With PBEsol+D3(BJ), we obtain for CsRb3TeSe [I2_12_12_1] a formation energy of -1.05 eV atom⁻¹.